Within r²SCAN, Ti_Zr in ScHfZr2N (P2/m) (1 in 12) is found to have a substitutional energy of 0.28 eV.
Within r²SCAN, Ti_Zr (8-fold site) in Zr5Pb3Te (P6_3/mcm) (1 in 20) is found to have a substitutional energy of 0.72 eV.
Within r²SCAN, Cl_Te in ScSbTe (I4/mmm) (1 in 10) (remark: doubtful) is found to have a substitutional energy of -1.05 eV.
Ni_Zn in SrPtZn (P-6m2) (1 in 8) was studied in PET-OMat-S (machine-learned potential), where its substitutional energy equals 0.86 eV.
Within r2SCAN+rVV10, Cl_Se in LiInSe2 (I4_1/amd) (1 in 16) is found to have a substitutional energy of -1.09 eV.
Au_Ag (site 1 of 7) in NiAg11Sn4 (Pmm2) (1 in 22) was studied in PET-MAD-S 1.6 (machine-learned potential), where its substitutional energy equals -0.19 eV.
Within r²SCAN, Pb_Tl in Pd3TlH (Pm-3m) (1 in 7) is found to have a substitutional energy of -0.02 eV.
Within N12, Pt_Ga in Ga2Te5 (I4/m) (1 in 8) (remark: doubtful: it includes the strain energy of another functional's geometry) is found to have a substitutional energy of 1.57 eV.
Within LDA, Br_S (site 2 of 4) in ZrSn3S6Te2 (Cm) (1 in 12) is found to have a substitutional energy of -0.65 eV.
Within PBEsol, Al_Ga (site 2 of 7) in InGa7N8 (Pm) (1 in 14) is found to have a substitutional energy of -1.71 eV.
Within WC, B_C in TiNb4C4 (I4/m) (1 in 16) (remark: doubtful: it includes the strain energy of another functional's geometry) is found to have a substitutional energy of 0.30 eV.
Zn_Au in Zr3Au2Al (Fd-3m) (1 in 8) was studied in PET-OMat-S (machine-learned potential), where its substitutional energy equals 0.38 eV.
Within PBEsol, Na_Ca (next to 4 Ca and 12 Pt) in Ca3Pt8In (Cm) (1 in 9) is found to have a substitutional energy of 1.57 eV.
Te substituting for S (next to 2 Ca and 4 Ge) in Ca3GeS4 (Pmm2) (1 in 16) was studied in AM05 (remark: doubtful: it includes the strain energy of another functional's geometry), where its substitutional energy equals 0.95 eV.
Within HSE06, Ta_V in Ag3VTe4 (Pmn2_1) (1 in 4) (remark: doubtful: it includes the strain energy of another functional's geometry) is found to have a substitutional energy of -0.26 eV.
Within optPBE-vdW, Pt_Pd in TaPd2 (Immm) (1 in 18) (remark: doubtful: it includes the strain energy of another functional's geometry) is found to have a substitutional energy of -0.54 eV.
Ni substituting for Nb in Nb2O5 (P-1) (1 in 8) was studied in r2SCAN+rVV10 (remark: doubtful: it includes the strain energy of another functional's geometry), where its substitutional energy equals 10.33 eV.
Within PBEsol, In_Cu in stannite-type Cu2ZnGeSe4 (1 in 10) is found to have a substitutional energy of 0.66 eV.
Ta substituting for In in D019 Ti3In (P63/mmc) (1 in 6) was studied in LDA (remark: doubtful: it includes the strain energy of another functional's geometry), where its substitutional energy equals 1.24 eV.
Within r²SCAN, As_Se (site 2 of 2) in Zn8S5Se3 (Pmm2) (1 in 6) is found to have a substitutional energy of 2.15 eV.
Ag_Pt in MgPt2In (P4/mmm) (1 in 16) was studied in r²SCAN, where its substitutional energy equals 1.47 eV.
Within HSE06, O_N in pyrite-type PdN2 (Pa-3) (1 in 32) (remark: doubtful: it includes the strain energy of another functional's geometry) is found to have a substitutional energy of -0.34 eV.
Within PET-OMat-S (machine-learned potential), Lu_Sc in La2ScAlO6 (P2_1/c) (1 in 4) is found to have a substitutional energy of 0.09 eV.
Within r2SCAN+rVV10, Zn substituting for In in InGaAl2O6 (R3m) (1 in 4) is found to have a substitutional energy of 2.34 eV.